DFT results

At the r²SCAN-D4/SMD//B3LYP-D4 level, the aqueous-phase Ge-H cleavage reaction between HF and the GeH(SiH<sub>3</sub>)F-H cluster representing SiGe (3 further explicit waters, etchant at 1 mol/L, associative path) (remark: this method missed its lab check) shows a free energy of the pre-reaction complex with respect to the isolated reactants at 25 °C of 22.1 kJ mol⁻¹, a Gibbs free energy of the intermediate (adduct) relative to the separated reactants at 25 °C of 33.6 kJ mol⁻¹, a Gibbs free energy of TS2 (Ge–H cleavage and 2 H transfers) relative to the separated reactants at 25 °C of 102.8 kJ mol⁻¹ and a G<sub>rel</sub> of the product complex (25 °C, reference: infinitely separated reactants) of -3.6 kJ mol⁻¹.
At the HSE06 on r²SCAN geometries level, the N primary knock-on atom (PKA) in Si<sub>3</sub>N<sub>4</sub> (β-Si3N4 structure, on a threefold axis, bonded to 3 Si, 182-atom cell at 0 K, kicked along [-0.01 0.26 -0.26 -1], 64° from pointing at a bonded neighbour, on a line that passes 1.5 Å from the N atom 2.4 Å ahead, one trajectory after a recoil of 17.2 eV) (remark: not checked against measurements) shows a stored energy of the relaxed damage of 8.41 eV.
According to rev-vdW-DF2, a bilayer of WSSe (Se-W-S from the bottom) on MoSSe (Se-Mo-S from the bottom) sliding from AbA BaB to AbA CbC stacking (sites lettered from the bottom, anions in capitals, strained to a common lattice) (remark: not checked against measurements; sensitive to the choice of valence shells) has an interlayer binding energy (BE) for the stacking sequence AbA BaB of 23.06 meV/Å^2, an activation energy for sliding away from AbA BaB stacking of 26.13 meV per unit cell, a sliding energy barrier per unit area from AbA BaB stacking of 2.890 meV/Å^2, an energy barrier to leaving the AbA CbC stacking order by sliding of 4.81 meV per unit cell and a peak shear stress τ<sub>peak</sub> for interlayer slip from AbA BaB stacking of 622 MPa.
According to r²SCAN with HSE06 band edges, Be<sub>B</sub> in BN [F-43m] (remark: a further charge may be stable; this method missed its lab check) has an upper limit of the stable charge-state range of 0.00 e and a lowest stable charge state of -1 e.
According to r²SCAN-D4//ωB97X-D3(BJ), the gas-phase dissociation As(OEt)2 → As(OEt) + OEt (remark: not checked against measurements; a structure keeps a stray imaginary mode) has a D_0 of 2.84 eV.
At the DFT (r2SCAN) level, H at the Mo/SiO<sub>2</sub> coincidence phase boundary, (110) plane of Mo against the O-terminated (0001) plane of α-quartz SiO<sub>2</sub> (most stable interstitial site, one solute atom per 1.19 nm², matched at 17:6 surface cells, rotated by 4.7°, SiO2 strained by -0.9% and -4.3%) (remark: not checked against measurements; an idealized interface, with no sites tried inside the SiO2; the partner has distorted) shows a solute segregation energy, referenced to an interstitial site in bulk Mo (negative values favour segregation) of -1.08 eV.
According to HSE06 on r²SCAN geometries, an O atom (bonded to 1 In and 3 Zn at 1.95 to 2.28 Å) in non-crystalline In-Zn oxide of metal composition In:Zn = 1:1 (defect-free, quenched sample 4) (remark: such values missed their lab check; a learned potential made the glass) has a ¹⁷O quadrupole coupling C_Q (eQV_zz/h) of -2.34 MHz.
At the B2GP-PLYP-D3(BJ)//ωB97X-D3(BJ) level, gaseous CrCp2 (name: bis(cyclopentadienyl)chromium) shows a vertical IP of 5.41 eV.
According to binary-encounter-Bethe (BEB) theory on Hartree-Fock orbitals with an ωB97M-V threshold, gaseous HfCpCl2 (name: dichloro(cyclopentadienyl)hafnium) (remark: not checked against measurements; Hartree-Fock's electronic state may differ from DFT's) has a σ<sub>max</sub> (total electron-impact ionization) of 20.6 Å² and an energy of the electron-impact ionisation cross-section maximum of 71 eV.
According to RPBE on r²SCAN geometries, the extrinsic superlattice stacking fault on (111) in Cu<sub>3</sub>Pt [Pm-3m] (with a shift of 1/3[-1-12] on each of two neighbouring planes) (remark: the same calculation in r2SCAN missed its lab check) has a fault energy per unit area of 84.4 mJ/m².
At the harmonic transition-state theory on optB88-vdW//rev-vdW-DF2 level, the reaction CuCl* → Cu* + Cl* on Al-terminated θ-CuAl2(001) precovered with 6.8 CH3 per nm² (1.46 nm² cell) (remark: the same calculation in rev-vdW-DF2 missed its lab check on clean surfaces' barriers; the saddle has no imaginary mode on a rigid slab; the surface itself rearranges; the layer rearranges into a higher form than its reference, and a lower one may exist) shows a log10 of the reactive sticking coefficient at 300 °C, neglecting site blocking by the layer of 0.0.
At the DFT (PBEsol) level, the band of the torsion of CH3 bonded to N (mixed with the skeletal bend at Si bonded to two C, N and O; skeletal bend at Si bonded to four O; 2 modes per cell) at the reacting site after the step O-H* + SiMe3(NMe2) → O-SiMe2(NMe2)* + CH4 on amorphous SiO<sub>2</sub> surface model (OH coverage = 4.1 nm⁻²) (1.5 nm² cell) (remark: not checked against measurements; one small patch, and a learned potential made the glass; the product may have lower forms; less sure, as it couples to atoms that were held; rough, from few k-points) shows an integrated IR absorption intensity per cell, summed over both in-plane polarisations of 44 km/mol.
At the HSE06 on r²SCAN geometries level, an O atom (bonded to 4 In; 2.90 Å from the defect) at an O vacancy (charge +2; the missing O was bonded to 4 In; nearest metals In at 2.0 Å, In at 2.1 Å, In at 2.3 Å, In at 2.6 Å and In at 3.4 Å) in non-crystalline In-Zn oxide of metal composition In:Zn = 2:1 (remark: such values missed their lab check; a learned potential made the glass) shows a ¹⁷O quadrupole coupling C_Q (eQV_zz/h) of 1.83 MHz.
At the LAK on r²SCAN geometries level, an In atom (bonded to 6 O; 2.95 Å from the defect) at interstitial H (charge -1; as H on metal; nearest metals In at 1.9 Å, In at 2.1 Å, In at 2.9 Å, In at 3.0 Å and Zn at 3.4 Å) in amorphous 4:1:1 indium-gallium-zinc oxide (remark: such values missed their lab check, which had only other elements; a learned potential made the glass; usually not the lowest form at this charge) shows a ¹¹⁵In quadrupolar coupling constant C_Q of -143 MHz.
At the B2GP-PLYP-D3(BJ)//ωB97X-D3(BJ) level, the gas-phase dissociative ionization e⁻ + Ga(CH2tBu)Cl2 → GaCl2⁺ + CH2tBu + 2 e⁻ (remark: not checked against measurements) shows a thermodynamic threshold energy at 0 K of 11.27 eV.
According to transition-state theory on rev-vdW-DF2//r²SCAN+rVV10, the reaction Ge2H6(g) → Ge2H5* + H* (dissociative adsorption) at the two atoms of one dimer (bare Ge and bare Ge) on H/Si(001)-(2×1), H-covered everywhere but the reaction site (2.36 nm² cell) (remark: r2SCAN+rVV10 missed its lab check on barriers) has a log10(k/s⁻¹) from the adsorbed state at 800 °C of 9.8 and a log10(k/s⁻¹) from the adsorbed state at 1000 °C of 10.2.
According to DFT (r2SCAN), GaAs [F-43m] (in compression along [110], other stresses relaxed) has a compressive Cauchy stress at a compressive strain of 0.8% of 0.98 GPa, a compressive Cauchy stress at a compressive strain of 2% of 2.56 GPa, a compressive Cauchy stress at a compressive strain of 4% of 5.42 GPa, a compressive Cauchy stress at a compressive strain of 6% of 8.55 GPa, a compressive Cauchy stress at a compressive strain of 8% of 12.0 GPa and a compressive Cauchy stress at a compressive strain of 10% of 15.7 GPa.
According to r²SCAN+rVV10//rev-vdW-DF2, NO adlayer on Si-terminated NbSi<sub>2</sub>(10-12) (1.53 nm² cell) (remark: not checked against measurements; the surface itself rearranges; at best metastable in rev-vdW-DF2; may be too high, as it was run without spin) has an adsorption energy per adsorbate averaged over the adlayer, 0.7 per square nanometre, negative if bound of -2.76 eV, an adsorption energy per adsorbate averaged over the adlayer, 2.6 per square nanometre, negative if bound of -2.61 eV, an adsorption energy per adsorbate averaged over the adlayer, 7.2 per square nanometre, negative if bound of -2.43 eV, an adsorption energy per adsorbate averaged over the adlayer, 7.8 per square nanometre, negative if bound of -2.32 eV and an adsorption energy per adsorbate averaged over the adlayer, 9.8 per square nanometre, negative if bound of -2.16 eV.
According to DFT (r2SCAN), In,Nb-codoped polar orthorhombic Hf<sub>0.5</sub>Zr<sub>0.5</sub>O<sub>2</sub> (Pca2₁) with 12.5% In and 12.5% Nb on the cation sites (stress-free, one quasi-random Hf12Zr12In4Nb4O64 cell, uniform polarization reversal with oxygen crossing the cation planes, through Pbcm) (remark: not checked against measurements) has a ferroelectric switching energy barrier of 143.5 meV per formula unit, an E<sub>reversed</sub> − E<sub>initial</sub> (dopants fixed in place) of 2.9 meV per formula unit and a P<sub>sp</sub> (half the switching charge along c) of 69.9 μC/cm2.
At the r²SCAN-D4//ωB97X-D3(BJ) level, gaseous P(CF3) (name: (trifluoromethyl)phosphorus) (remark: the singlet is spin-contaminated, so the true gap is probably about twice this) shows a singlet–triplet splitting ΔE<sub>ST</sub> (singlet minus triplet, no ZPE) of 0.29 eV.
At the rev-vdW-DF2 level, gaseous Ga(C6H14PSe2)3 (C6H14PSe2 has SMILES CC(C)P(=[Se])([Se-])C(C)C) (from the crystal with space group P21/c, 4 formula units per primitive cell) shows a dipole moment of 2.54 D and a mean distance between bonded gallium and selenium atoms of 2.701 Å.
At the harmonic transition-state theory on RPBE//rev-vdW-DF2 level, dissociation of adsorbed SiHCH3 into SiCH3* and H* on Si-terminated C54 TiSi2(111) shows a log₁₀ of the forward rate constant k<sub>f</sub> (s⁻¹) at 200 °C of 7.6, a log₁₀ of the forward rate constant k<sub>f</sub> (s⁻¹) at 300 °C of 8.5, a log₁₀ of the forward rate constant k<sub>f</sub> (s⁻¹) at 400 °C of 9.2 and a log10 of the site-normalized backward rate constant in s⁻¹ at unit coverages, 300 °C of 9.5.
At the DFT (r2SCAN) level, Sc substituting for Mo at the unstable stacking fault for 1/2[1-11] slip on (110) in Mo [Im-3m] (remark: not checked against measurements) shows a segregation energy at the site closest to the fault plane (negative = bound) of -0.255 eV and a change in fault energy per 1% of sites, estimated for a dilute random solid solution of -4.9 mJ/m².
According to scalar-relativistic CCSD(T), an isolated pair of neutral Ba and Lu atoms (lowest electronic state found, spin-unrestricted) (remark: unlike r2SCAN's) has a net number of unpaired spins at a separation of 1.4 Å of 3, a net number of unpaired spins at a separation of 1.5 Å of 3 and a net number of unpaired spins at a separation of 2.6 Å of 1.
According to transition-state theory on r²SCAN+rVV10, the reaction Mo(NMe2)3* + H2 → MoH(NMe2)2* + HNMe2 on amorphous Al<sub>2</sub>O<sub>3</sub> substrate (OH density 7.2/nm²) after the tetrakis(dimethylamino)molybdenum precursor chemisorbs on O-H* and loses one ligand as dimethylamine to leave O-Mo(NMe2)3* (1.11 nm² cell, gas at 10 Pa) (remark: not checked against measurements; a spin crossing wasn't calculated; a structure isn't fully relaxed; one patch of a glass that a learned potential made; the path was followed in a higher electronic state; the precursor's own reaction is doubtful; the slab has a lower form) has a log k<sub>b</sub> (base 10, backward reaction, s⁻¹) at 250 °C of 1.6 and a log10 of the reaction probability per surface collision at 250 °C of -8.0.
At the r²SCAN+rVV10 level, the reaction MoF6 → MoF5* + F* (dissociative adsorption) on bare TiN(100) (1.16 nm² cell) (remark: a structure isn't fully relaxed; its electronic state is in doubt) shows a ΔE<sub>ZPE</sub> of the intrinsic activation barrier (adsorbed state → TS) of 0.01 eV and a ΔZPE of the transition state relative to the separated reactants of 0.01 eV.
At the PBEsol + defect scattering theory level, C<sub>i</sub> in PtAl<sub>2</sub> [Fm-3m] (remark: not checked against measurements; a host atom left its site as it relaxed) shows a dρ_0/dc (c → 0) of 12.7 μΩ cm per at.%.
According to PBEsol on r²SCAN+rVV10 geometries, polar orthorhombic Pca2₁ Hf<sub>0.5</sub>Zr<sub>0.5</sub>O<sub>2</sub> with an O vacancy at the 180° domain wall on (100) (with the tetragonal pattern reversed and the polar layers in register, cations ordered in planes that alternate along c, charge +2, defect at (0.25, 0.25, 0.25) of the non-polar parent's cell, 4-fold O site, one defect per 51 Å² of wall, wall moving with oxygen crossing the cation plane) (remark: not checked against measurements) has an activation energy for motion of an equal area of pristine domain wall of 0.116 eV.
According to DFT (r2SCAN), a Ga atom (neighbours O at 1.81, 1.86 and 1.87 Å; H at 1.62 Å; nearest metal Ga at 2.95 Å; 1.62 Å from the defect) at an O vacancy holding two H (charge +1; as two H on metals; the missing O was bonded to 3 Ga and 1 Zn; nearest metals Ga at 1.8 Å, Ga at 2.0 Å, Ga at 2.4 Å, Zn at 2.5 Å and Ga at 3.5 Å) in amorphous In-Ga-Zn oxide (In:Ga:Zn = 1:4:1) (remark: a learned potential made the glass; the structure isn't a minimum in HSE06; this method's Ga and In couplings were 30 to 70% too small in two measured radicals; the isotropic part lacks core polarization; this form is never the stable one in HSE06) has an isotropic component of the ⁶⁹Ga hyperfine coupling tensor of 24.1 MHz, a smallest-magnitude principal value of the ⁶⁹Ga hyperfine tensor of 21.7 MHz, an intermediate-magnitude ⁶⁹Ga A-tensor principal component of 22.4 MHz and a largest-magnitude ⁶⁹Ga A-tensor principal component of 28.2 MHz.
According to r²SCAN+rVV10, a full inhibitor layer of acetic acid (bound by AcOH → C2H3O2* + ½ H2) on bare Pt(111) (1.67 nm² cell, 7.2 molecules per nm²) has a widest opening diameter with the most weakly bound molecule removed of 2.5 Å, an A<sub>vdW</sub>/A<sub>surface</sub>, with A<sub>vdW</sub> the area covered by the molecules' van der Waals spheres of 0.98, a D<sub>max</sub> of the openings in the layer of 0.6 Å and a mean height of the topmost atoms of the molecules above the surface of 4.6 Å.
At the DFT (r2SCAN) level, P42/nmc-phase Hf<sub>0.5</sub>Zr<sub>0.5</sub>O<sub>2</sub> with 3.12% Ge cation substitution and uncompensated vacancies on 3.12% of the O sites (stress-free, one quasi-random Zr16Hf15GeO62 cell) (remark: not checked against measurements; the tetragonal cell is distorted, and is tetragonal only on average) shows a calculated VBM–CBM gap (counting any defect levels) of 1.8 eV.
According to hybrid DFT (HSE06), oxygen vacancy near the a-Al<sub>2</sub>O<sub>3</sub>/a-InGaZnO<sub>4</sub> interface (4.2 Å into the amorphous Al2O3 from interface 2, at a site bonded to 3 Al, Fermi level at the VBM of amorphous InGaZnO4, against O2 molecules) (remark: one site in one model; not converged with the cell's size; not checked against measurements) has a formation energy for a defect charge of 0 of 6.40 eV.